Computed values

Crystal & Space group & Functional & Remark & Result & lab value \\
\hline
cinnabar (mercuric sulfide) & P3$_1$21 & r2SCAN+rVV10 & - & bulk modulus 25 GPa & bulk modulus 19.4 GPa (cinnabar, diamond-anvil powder XRD) \\
Au2Ta4O11 & Cc & TASK & - & calculated excess of the least direct gap over the band gap in TASK 0.09 eV & - \\
Cu3ZnV4O14 & P1 & r2SCANh & - & formation energy -2.01 eV/atom & - \\
MgNi$_6$Sc$_{12}$ & Im$\bar{3}$ & r2SCAN, for the best-conducting or the mean polarisation & above a zero of ε1 at 0.42 eV that is too damped to count & energy of the lowest plasmon for the best-conducting or the mean polarisation 12.59 eV & - \\
orthorhombic chromium orthovanadate & Cmcm & Boltzmann equation in the hybrid HSE06 & without scattering by spins & ratio of the best direction's lattice thermal conductivity to the worst's at 300 K by the Boltzmann equation in HSE06 1.12; lattice thermal conductivity in its worst direction at 300 K by the Boltzmann equation in HSE06 26.73 W/(m K); mean lattice thermal conductivity in HSE06 at 300 K 28.35 W/(m K) & - \\
Y2Ni2Hg & Immm & r2SCAN meta-GGA & - & magnetic moment 0.00 μB/atom & - \\
In$_3$Sc$_7$ & Cmmm & r2SCAN+rVV10 & - & shear modulus 39 GPa; Young's modulus 99 GPa & - \\
Ca$_2$LaZn & Cmcm & r2SCAN+rVV10 & - & formation energy -0.09 eV/atom & - \\